ordered MgSe0.2S0.8 (space group #139) was studied in HSE06, where its computed E_g (direct) equals 3.66 eV and its computed E_g (with SOC) equals 3.43 eV. Within r2SCAN, Ca3IrZn2 (space group Pnma) is found to have a ρ_calc of 4.82 g/cm3, an E_hull (compound itself excluded from the hull) of -8 meV atom⁻¹, an E_coh per atom of 3.10 eV per atom and a density of states at the Fermi energy of 0.56 per eV per atom. Within r2SCAN, Sn2Zr4CN(111) surface (space group #51) is found to have a surface energy of 1.58 J m-2. GaAu (space group #62) was studied in PBEsol, where its bulk modulus equals 108 GPa. CdSb2O6 (space group #162) was studied in r²SCAN, at 300 K with vibrations, where its phonon-corrected volume V at 300 K from the r2SCAN meta-GGA equals 12.99 Å³ per atom. pyrochlore Hf2Nd2O7 was studied in HSE06, where its formation energy equals -3.63 eV per atom. W2InAgO8 (space group #13) was studied in HSE06, where its magnetic moment equals 0.00 μB per atom. alpha-MoO3 (space group Pnma) was studied in r²SCAN+rVV10, where its ρ_calc equals 4.83 g/cm3, its E_hull (compound itself excluded from the hull) equals 24 meV atom⁻¹ and its E_coh per atom equals 5.71 eV per atom. Experiment gives it a density of 4.69 g/cm³ (298 K) and a cohesive energy of 2136 kJ/mol (orthorhombic, atomization energy at 0 K).